titania-II by PET-OMat-S (machine-learned potential) → shear modulus (Hill average) 79.49 GPa, Young's modulus (Hill average) 210.6 GPa, Poisson's ratio (Hill average) 0.325, longitudinal speed of sound in a polycrystal 8.534 km/s, transverse speed of sound in a polycrystal 4.348 km/s, elastic Debye temperature 662.1 K; vs experiment: TiO2 (phase not stated): shear modulus = 111.5 GPa (ceramic, pore-free), Young's modulus = 290 GPa (ceramic), Debye temperature = 760 K (calorimetric, low-temperature limit); TiO2 (rutile, P42/mnm): Poisson's ratio = 0.278, longitudinal speed of sound = 9.26 km/s (polycrystal, Hill average from single-crystal data), transverse speed of sound = 5.04 km/s (isotropic polycrystalline average)